Relaxed structures from a DFT study of CHCCHCC adsorbed on Al/Ir-terminated IrAl(110) precovered with 15.6 Al per nm²

They can include metastable forms and reference structures, such as a clean host or a free molecule. Learned potentials proposed many of the starting structures, and made any amorphous part.

A slab (Al48C5H2Ir32), relaxed in rev-vdW-DF2 with the first 32 atoms held:
87
Lattice="10.4141 0 0 -3.4714 9.8185 0 0 0 25" pbc="T T F"
Ir 0.868 1.227 6
Al 3.471 1.227 6
Ir 6.075 1.227 6
Al 8.678 1.227 6
Al 0 3.682 6
Ir 2.603 3.682 6
Al 5.207 3.682 6
Ir 7.81 3.682 6
Ir -0.868 6.136 6
Al 1.736 6.136 6
Ir 4.339 6.136 6
Al 6.943 6.136 6
Al -1.736 8.591 6
Ir 0.868 8.591 6
Al 3.471 8.591 6
Ir 6.075 8.591 6
Al 0 0 8.126
Ir 2.603 0 8.126
Al 5.207 0 8.126
Ir 7.81 0 8.126
Ir -0.868 2.455 8.126
Al 1.736 2.455 8.126
Ir 4.339 2.455 8.126
Al 6.943 2.455 8.126
Al -1.736 4.909 8.126
Ir 0.868 4.909 8.126
Al 3.471 4.909 8.126
Ir 6.075 4.909 8.126
Ir -2.603 7.364 8.126
Al 0 7.364 8.126
Ir 2.603 7.364 8.126
Al 5.207 7.364 8.126
Ir 0.867 1.208 10.233
Al 8.647 1.205 10.236
Al 0 3.707 10.235
Ir 2.618 3.69 10.25
Ir 7.795 3.699 10.218
Al 3.458 1.233 10.277
Ir 6.068 1.226 10.251
Al 5.207 3.696 10.26
Ir -0.861 6.142 10.256
Al 1.735 6.143 10.281
Ir 4.338 6.146 10.261
Al 6.941 6.15 10.269
Al -1.749 8.596 10.279
Ir 0.856 8.59 10.257
Al 3.462 8.591 10.282
Ir 6.067 8.596 10.274
Al 5.139 0.037 12.302
Al 1.631 2.493 12.256
Al 6.909 2.492 12.316
Ir 9.49 2.453 12.3
Al -1.732 4.921 12.346
Al 3.457 4.94 12.349
Al 10.359 0.06 12.393
Al -0.039 7.397 12.351
Al 5.174 7.387 12.364
Ir 2.573 0.048 12.53
Ir 4.347 2.459 12.497
Ir 0.865 4.905 12.531
Ir 6.115 4.909 12.457
Ir -2.582 7.376 12.476
Ir 2.573 7.385 12.498
Ir 4.274 9.817 12.556
Al 2.876 1.76 14.377
Al 8.28 1.637 14.47
Al -0.225 3.512 14.457
Al 4.813 4.279 14.607
Al 6.371 6.504 14.602
Al 1.113 6.589 14.63
Al 2.731 8.996 14.632
Al -2.537 8.823 14.658
Al 7.428 4.124 14.841
Al -1.454 6.423 14.849
Al 5.619 1.943 14.879
Al 2.244 4.397 14.855
Al 3.712 6.648 14.86
Al -0.047 8.929 14.883
Al 5.245 8.854 14.915
C 1.399 2.707 15.475
C 5.002 0.238 15.932
C 3.75 1.019 15.963
Al -0.156 1.096 16.002
C 1.549 1.837 16.611
H 1.94 9.724 16.901
C 2.754 1.165 16.961
H 2.809 0.624 17.916

A slab (Al48C5H2Ir32), relaxed in rev-vdW-DF2 with the first 32 atoms held:
87
Lattice="10.4141 0 0 -3.4714 9.8185 0 0 0 25" pbc="T T F"
Ir 0.868 1.227 6
Al 3.471 1.227 6
Ir 6.075 1.227 6
Al 8.678 1.227 6
Al 0 3.682 6
Ir 2.603 3.682 6
Al 5.207 3.682 6
Ir 7.81 3.682 6
Ir -0.868 6.136 6
Al 1.736 6.136 6
Ir 4.339 6.136 6
Al 6.943 6.136 6
Al -1.736 8.591 6
Ir 0.868 8.591 6
Al 3.471 8.591 6
Ir 6.075 8.591 6
Al 0 0 8.126
Ir 2.603 0 8.126
Al 5.207 0 8.126
Ir 7.81 0 8.126
Ir -0.868 2.455 8.126
Al 1.736 2.455 8.126
Ir 4.339 2.455 8.126
Al 6.943 2.455 8.126
Al -1.736 4.909 8.126
Ir 0.868 4.909 8.126
Al 3.471 4.909 8.126
Ir 6.075 4.909 8.126
Ir -2.603 7.364 8.126
Al 0 7.364 8.126
Ir 2.603 7.364 8.126
Al 5.207 7.364 8.126
Ir 0.867 1.218 10.238
Ir 2.618 3.683 10.232
Ir 7.818 3.681 10.245
Ir -0.875 6.138 10.245
Ir 4.346 6.133 10.233
Ir 0.853 8.604 10.248
Ir 6.059 8.601 10.25
Al 3.465 1.228 10.275
Ir 6.075 1.226 10.272
Al 8.664 1.228 10.279
Al 0 3.694 10.251
Al 5.216 3.692 10.263
Al 1.723 6.136 10.258
Al 6.938 6.14 10.272
Al -1.746 8.597 10.269
Al 3.458 8.601 10.275
Al 10.341 0.014 12.346
Al 1.709 2.503 12.283
Al 3.439 4.938 12.343
Al -0.047 7.396 12.333
Al 5.159 7.385 12.329
Al 5.128 0.012 12.378
Ir -0.84 2.448 12.419
Al 6.925 2.499 12.351
Ir 0.863 4.902 12.446
Al 8.647 4.94 12.357
Ir 2.588 7.335 12.385
Ir 7.802 7.384 12.443
Ir 2.553 0.033 12.504
Ir 4.347 2.46 12.464
Ir 6.071 4.918 12.46
Ir 4.287 9.816 12.558
Al 2.995 1.824 14.483
Al 8.298 1.823 14.511
Al 4.635 4.165 14.643
Al 1.155 6.592 14.558
Al 6.375 6.567 14.608
Al 2.736 8.943 14.601
Al 0.473 1.831 14.721
Al -0.58 4.202 14.664
Al -2.452 9.025 14.652
Al 5.667 1.782 14.8
Al 7.185 4.141 14.829
Al 3.717 6.613 14.811
Al 0.095 8.975 14.805
Al 5.367 9.003 14.825
Al 2.003 4.218 14.875
Al -1.474 6.668 14.85
C 3.843 0.86 15.965
C 8.256 0.604 16.14
C 6.827 0.646 16.194
C 4.668 0.904 16.943
H 8.833 0.725 17.069
C 5.98 0.762 17.332
H 6.335 0.765 18.366

A slab (Al48C5H2Ir32), relaxed in rev-vdW-DF2 with the first 32 atoms held:
87
Lattice="10.4141 0 0 -3.4714 9.8185 0 0 0 25" pbc="T T F"
Ir 0.868 1.227 6
Al 3.471 1.227 6
Ir 6.075 1.227 6
Al 8.678 1.227 6
Al 0 3.682 6
Ir 2.603 3.682 6
Al 5.207 3.682 6
Ir 7.81 3.682 6
Ir -0.868 6.136 6
Al 1.736 6.136 6
Ir 4.339 6.136 6
Al 6.943 6.136 6
Al -1.736 8.591 6
Ir 0.868 8.591 6
Al 3.471 8.591 6
Ir 6.075 8.591 6
Al 0 0 8.126
Ir 2.603 0 8.126
Al 5.207 0 8.126
Ir 7.81 0 8.126
Ir -0.868 2.455 8.126
Al 1.736 2.455 8.126
Ir 4.339 2.455 8.126
Al 6.943 2.455 8.126
Al -1.736 4.909 8.126
Ir 0.868 4.909 8.126
Al 3.471 4.909 8.126
Ir 6.075 4.909 8.126
Ir -2.603 7.364 8.126
Al 0 7.364 8.126
Ir 2.603 7.364 8.126
Al 5.207 7.364 8.126
Ir 6.06 1.228 10.236
Ir 7.799 3.697 10.249
Ir 4.356 6.128 10.243
Ir -0.878 6.153 10.243
Ir 0.872 1.219 10.255
Al 3.458 1.221 10.274
Al 8.679 1.233 10.258
Al -0.009 3.682 10.255
Ir 2.612 3.665 10.251
Al 5.199 3.679 10.265
Al 1.73 6.148 10.251
Al 6.946 6.154 10.276
Al -1.745 8.594 10.294
Ir 0.857 8.593 10.255
Al 3.467 8.598 10.26
Ir 6.093 8.591 10.255
Al 5.192 0.02 12.329
Al 1.691 2.469 12.346
Al 6.915 2.454 12.298
Al -1.74 4.954 12.337
Al 3.402 4.968 12.286
Al -0.054 7.37 12.347
Al 5.13 7.424 12.305
Ir 7.831 0.029 12.429
Al 10.398 0.024 12.383
Ir 9.539 2.461 12.437
Ir 0.857 4.92 12.4
Ir 2.595 7.398 12.443
Ir 4.337 2.445 12.529
Ir 6.073 4.892 12.499
Ir -0.86 9.81 12.506
Ir 7.75 7.326 12.569
Al 4.598 4.166 14.437
Al 6.149 6.637 14.541
Al 8.11 1.634 14.585
Al -0.532 4.137 14.557
Al 7.342 4.088 14.612
Al 1.001 6.432 14.627
Al 2.936 9.004 14.579
Al 2.849 1.582 14.663
Al 5.511 1.606 14.711
Al 2.001 4.101 14.675
Al 0.28 8.846 14.723
Al -2.293 9.031 14.716
Al 0.248 1.704 14.874
Al 3.555 6.544 14.874
Al 5.494 9.1 14.914
Al -1.619 6.521 15.048
C 7.122 5.689 16.03
C 4.147 1.985 16.23
C 4.893 3.185 16.192
C 6.43 4.889 16.761
H 4.045 1.425 17.173
C 5.604 3.888 17.212
H 5.521 3.64 18.275

A slab (Al48C5H2Ir32), relaxed in rev-vdW-DF2 with the first 32 atoms held:
87
Lattice="10.4141 0 0 -3.4714 9.8185 0 0 0 25" pbc="T T F"
Ir 0.868 1.227 6
Al 3.471 1.227 6
Ir 6.075 1.227 6
Al 8.678 1.227 6
Al 0 3.682 6
Ir 2.603 3.682 6
Al 5.207 3.682 6
Ir 7.81 3.682 6
Ir -0.868 6.136 6
Al 1.736 6.136 6
Ir 4.339 6.136 6
Al 6.943 6.136 6
Al -1.736 8.591 6
Ir 0.868 8.591 6
Al 3.471 8.591 6
Ir 6.075 8.591 6
Al 0 0 8.126
Ir 2.603 0 8.126
Al 5.207 0 8.126
Ir 7.81 0 8.126
Ir -0.868 2.455 8.126
Al 1.736 2.455 8.126
Ir 4.339 2.455 8.126
Al 6.943 2.455 8.126
Al -1.736 4.909 8.126
Ir 0.868 4.909 8.126
Al 3.471 4.909 8.126
Ir 6.075 4.909 8.126
Ir -2.603 7.364 8.126
Al 0 7.364 8.126
Ir 2.603 7.364 8.126
Al 5.207 7.364 8.126
Ir 2.613 3.689 10.233
Ir 7.821 3.694 10.22
Ir -0.889 6.147 10.247
Ir 4.336 6.153 10.246
Ir 0.845 8.598 10.238
Ir 6.054 8.6 10.215
Ir 0.847 1.227 10.251
Al 3.442 1.226 10.286
Ir 6.064 1.227 10.282
Al 8.64 1.214 10.303
Al 0.002 3.704 10.267
Al 5.202 3.7 10.262
Al 1.718 6.142 10.267
Al 6.919 6.152 10.27
Al -1.765 8.608 10.274
Al 3.461 8.631 10.316
Al 10.19 0.013 12.333
Al 1.735 2.531 12.303
Al 6.98 2.578 12.282
Al 3.427 4.957 12.341
Al 8.628 4.955 12.349
Al -0.102 7.42 12.331
Al 5.079 7.523 12.339
Ir -0.819 2.467 12.431
Ir 2.543 7.358 12.414
Ir 7.727 7.402 12.44
Al 1.546 9.789 12.361
Ir 2.467 0.029 12.526
Ir 4.337 2.451 12.482
Ir 0.844 4.947 12.485
Ir 6.054 4.928 12.452
Ir 7.476 0.181 12.968
Al 5.832 1.743 14.527
Al 0.567 1.727 14.616
Al 3.084 1.805 14.574
Al 4.639 4.125 14.615
Al -0.56 4.157 14.642
Al 1.039 6.608 14.61
Al 6.223 6.556 14.559
Al 8.415 1.885 14.696
Al -2.751 8.894 14.675
Al -1.617 6.584 14.793
Al 3.609 6.584 14.789
Al 2.494 8.879 14.786
Al 2.018 4.234 14.884
Al 7.188 4.188 14.876
Al -0.234 8.926 14.923
Al 5.083 8.931 15.112
C 3.698 0.686 16.128
C 5.14 0.698 16.181
C 8.3 0.697 16.343
H 3.15 0.801 17.078
C 7.283 0.82 17.089
C 5.935 0.81 17.35
H 5.501 0.886 18.352

A slab (Al48C5H2Ir32), relaxed in rev-vdW-DF2 with the first 32 atoms held:
87
Lattice="10.4141 0 0 -3.4714 9.8185 0 0 0 25" pbc="T T F"
Ir 0.868 1.227 6
Al 3.471 1.227 6
Ir 6.075 1.227 6
Al 8.678 1.227 6
Al 0 3.682 6
Ir 2.603 3.682 6
Al 5.207 3.682 6
Ir 7.81 3.682 6
Ir -0.868 6.136 6
Al 1.736 6.136 6
Ir 4.339 6.136 6
Al 6.943 6.136 6
Al -1.736 8.591 6
Ir 0.868 8.591 6
Al 3.471 8.591 6
Ir 6.075 8.591 6
Al 0 0 8.126
Ir 2.603 0 8.126
Al 5.207 0 8.126
Ir 7.81 0 8.126
Ir -0.868 2.455 8.126
Al 1.736 2.455 8.126
Ir 4.339 2.455 8.126
Al 6.943 2.455 8.126
Al -1.736 4.909 8.126
Ir 0.868 4.909 8.126
Al 3.471 4.909 8.126
Ir 6.075 4.909 8.126
Ir -2.603 7.364 8.126
Al 0 7.364 8.126
Ir 2.603 7.364 8.126
Al 5.207 7.364 8.126
Ir 2.592 3.692 10.239
Al 5.217 3.692 10.232
Ir -0.854 6.137 10.247
Ir 4.34 6.144 10.231
Al 6.942 6.128 10.228
Ir 6.055 8.597 10.232
Ir 0.871 1.225 10.258
Al 3.458 1.223 10.267
Ir 6.074 1.22 10.259
Al 8.662 1.227 10.278
Al -0.005 3.689 10.279
Ir 7.825 3.669 10.252
Al 1.73 6.152 10.271
Al -1.735 8.6 10.262
Ir 0.85 8.601 10.273
Al 3.455 8.601 10.283
Al 1.704 2.495 12.333
Al 3.477 4.96 12.296
Al 5.162 7.383 12.323
Al 6.889 9.801 12.293
Al 5.154 0.024 12.387
Ir 4.331 2.483 12.372
Al 6.9 2.459 12.372
Al -1.709 4.932 12.363
Ir 6.136 4.899 12.411
Ir 7.805 7.341 12.365
Al -0.05 7.388 12.393
Ir 7.779 0.013 12.532
Ir 9.549 2.442 12.497
Ir 0.884 4.927 12.497
Ir 2.588 7.377 12.452
Ir 2.569 0.015 12.595
Al -2.362 8.639 14.45
Al 3.322 1.716 14.451
Al 4.825 4.139 14.476
Al 6.426 6.465 14.496
Al 0.212 1.286 14.647
Al -0.271 3.891 14.619
Al 8.117 1.602 14.666
Al 2.306 4.419 14.709
Al 1.077 6.567 14.657
Al 7.377 4.124 14.826
Al 3.736 6.694 14.785
Al 5.433 8.945 14.82
Al 2.847 9.181 14.774
Al 0.247 8.969 14.955
C 1.401 2.792 15.394
Al -1.459 6.187 15.536
Al 5.727 1.963 15.583
C 2.034 1.665 15.974
C -1.292 9.054 16.308
C -1.935 7.832 16.564
C 1.615 0.522 16.662
H 7.607 7.826 17.245
H 0.759 0.562 17.358
